Calculated properties

Crystal; Space group; System; Functional; Remark; Energy of formation [eV]
ordered Sc3.5Ga1.5N; Cmmm; neutral V(Sc) defect (site 1 of 4), 24-atom cell, from the pure elements; LDA; doubtful: it includes the strain energy of another functional's geometry; 3.2
ordered TiMoS2.5Te1.5; P3m1; neutral V(Te) defect (site 3 of 3), 36-atom cell, from the pure elements; rVV10; -; 2.1
Ag2CuInS4; I-4; neutral Li interstitial, 32-atom cell, from the pure elements; HSE06; doubtful: it includes the strain energy of another functional's geometry; -2.6
ordered In0.625Ga0.375Te; I4/mmm; neutral V(Ga) defect (site 2 of 2), 32-atom cell, from the pure elements; PET-OMat-S (machine-learned potential); -; 0.3
Pd2GeO6; -; neutral V(O) defect (next to 2 Ge and 1 Pd) in a sheet, 27-atom cell, from the pure elements; PBEsol; -; 2.6
Hf4IrCo3; R-3m; neutral V(Co) defect (site 1 of 2), 32-atom cell, from the pure elements; r2SCAN; -; 1.9
Nb5MoC3N3; P3m1; neutral C(N) defect (site 1 of 3), 48-atom cell, from the pure elements; PBEsol; -; 1.8
LiScC2O6; R-3; neutral V(O) defect, 30-atom cell, from the pure elements; HSE06; -; 4.8
In2CuAu3Sn3; P3m1; neutral Au-on-In antisite (4-fold site), 36-atom cell, from the pure elements; r²SCAN+SOC; doubtful: it includes the strain energy of another functional's geometry; 0.6
Co4InS8; F-43m; neutral In(S) defect (4-fold site), 26-atom cell, from the pure elements; MACE-MPA-0 (machine-learned potential); -; 1.2
SrTcO3; Imma; neutral V(O) defect (4-fold site), 30-atom cell, from the pure elements; HSE06; doubtful: it includes the strain energy of another functional's geometry; 4.0
Hf2SSe3; P3m1; neutral Se-on-S antisite, 24-atom cell, from the pure elements; PBEsol; doubtful: it includes the strain energy of another functional's geometry; 0.5
FrTl2F7; Cmmm; neutral H(i) defect, 30-atom cell, from the pure elements; r2SCAN; -; 2.3
CoCuIn2; P4/mmm; neutral Co vacancy, 32-atom cell, from the pure elements; PET-OMat-S (machine-learned potential); doubtful: it relaxed to a cell whose proportions differ from the given one's by over 8%; -0.5
SrRuCuO5; C2/c; neutral Ru(Cu) defect, 32-atom cell, from the pure elements; PBEsol; -; -1.0
ordered Mg0.5Cd0.25Zn0.25O; Cm; neutral Cd(Zn) defect, 32-atom cell, from the pure elements; LDA; doubtful: it includes the strain energy of another functional's geometry; 1.2
Mg2CdHg4Te7; R3m; neutral V(Hg) defect (site 4 of 4), 42-atom cell, from the pure elements; PBEsol; doubtful: it relaxed to a cell whose proportions differ from the given one's by over 8%; 1.9
nickel; Fm-3m; neutral Ni(i) defect, 27-atom cell, from the pure elements; r2SCAN; doubtful: two programs disagree under PBEsol; 5.9
Sc4TiAs5; I4/m; neutral V(Sc) defect, 40-atom cell, from the pure elements; MACE-MPA-0 (machine-learned potential); -; 4.0
Sr3Cu2Fe2As4; P-3m1; neutral Fe(Cu) defect, 33-atom cell, from the pure elements; r2SCAN; doubtful: the run may have ended in a false, metastable or unconverged electronic or spin state; 1.1
AsSe2; -; neutral Se vacancy (next to 1 As) in a sheet, 30-atom cell, Se-rich; PBEsol; -; 1.0
Ti3Mo2Al; P4/mmm; neutral N interstitial, 24-atom cell, from the pure elements; HSE06; doubtful: it includes the strain energy of another functional's geometry; -2.3
YPt2Ge2; P4/nmm; neutral C interstitial, 30-atom cell, from the pure elements; HSE06; doubtful: it includes the strain energy of another functional's geometry; 2.8
HfSn3S6Se2; Pm; neutral V(Sn) defect (next to 6 S), 24-atom cell, from the pure elements; PET-OMat-S+D3(BJ) (machine-learned potential); -; 3.5